DFT results

Task: estimate the PET-OMAD-S (machine-learned potential) result for Y$_2$ZnGeN$_4$ in I$\bar{4}$, No. 82 (remark: without LO-TO splitting).
Answer: maximum zone-center phonon frequency (no LO-TO splitting) 653 cm-1

Task: estimate the LDA result for Al2TeSe in P-6m2 (remark: without LO-TO splitting).
Answer: maximum zone-center phonon frequency (no LO-TO splitting) 461 cm-1

Task: estimate the PET-OMat-S (machine-learned potential) result for Hg$_2$Zn$_4$S$_5$Se in R3m, No. 160 (ε$_{biax}$ = +2% in the (0001) plane, all other strains zero) (remark: without LO-TO splitting).
Answer: maximum zone-center phonon frequency (no LO-TO splitting) 305 cm-1

Experiment gives unstrained ZrC (Fm-3m) a zone-centre TO phonon of 13 THz (zone-centre optical mode, TO and LO not distinguished).
Q: What does HSEsol give for cubic ZrC (uniaxial strain ∥ [111]: -1%) (remark: without LO-TO splitting)?
A: The maximum zone-center phonon frequency (no LO-TO splitting) is 434 cm-1.

Q: What does r2SCAN+D3(BJ) give for SiAsS in P$\bar{1}$, No. 2 (ε = +2.4% along [100], all other strain components zero) (remark: without LO-TO splitting)?
A: The maximum zone-center phonon frequency (no LO-TO splitting) is 541 cm-1.

Q: What does r²SCAN give for MgCd$_2$Te$_3$ in P3m1, No. 156 (remark: without LO-TO splitting)?
A: The maximum zone-center phonon frequency (no LO-TO splitting) is 257 cm-1.

Q: What does PBEsol give for ScInAuAl in Pmmm, No. 47 (remark: without LO-TO splitting)?
A: The maximum zone-center phonon frequency (no LO-TO splitting) is 284 cm-1.

Task: estimate the PET-MAD-S 1.6 (machine-learned potential) result for In$_5$Al$_3$Sb$_8$ in R3m, No. 160 (remark: without LO-TO splitting).
Answer: maximum zone-center phonon frequency (no LO-TO splitting) 315 cm-1

Task: estimate the PBEsol result for Cd$_4$SSe$_2$Te in R3m, No. 160 (remark: without LO-TO splitting).
Answer: maximum zone-center phonon frequency (no LO-TO splitting) 271 cm-1

Task: estimate the HISS result for AuSbF$_6$ in R$\bar{3}$, No. 148 (remark: without LO-TO splitting).
Answer: maximum zone-center phonon frequency (no LO-TO splitting) 663 cm-1

Task: estimate the LDA result for Pb$_4$SSe$_2$Te in P4/mmm, No. 123 (remark: without LO-TO splitting).
Answer: maximum zone-center phonon frequency (no LO-TO splitting) 184 cm-1

Task: estimate the r²SCAN result for CdHgZn$_2$Se$_4$ in P3m1, No. 156 (remark: without LO-TO splitting).
Answer: maximum zone-center phonon frequency (no LO-TO splitting) 226 cm-1

Task: estimate the PET-OMat-S (machine-learned potential) result for Ni6AlAs in P4/mmm (remark: without LO-TO splitting).
Answer: maximum zone-center phonon frequency (no LO-TO splitting) 327 cm-1

Task: estimate the PBEsol result for PdCu$_2$Sn$_2$ in P$\bar{6}$m2, No. 187 (remark: without LO-TO splitting).
Answer: maximum zone-center phonon frequency (no LO-TO splitting) 231 cm-1

Q: What does PET-OMAD-S (machine-learned potential) give for AuAg$_2$ in Immm, No. 71 (remark: without LO-TO splitting)?
A: The maximum zone-center phonon frequency (no LO-TO splitting) is 147 cm-1.

Q: What does PBEsol give for Ni$_5$Al in Cmmm, No. 65 (uniaxial strain ∥ [001]: -4.5%) (remark: without LO-TO splitting)?
A: The maximum zone-center phonon frequency (no LO-TO splitting) is 356 cm-1.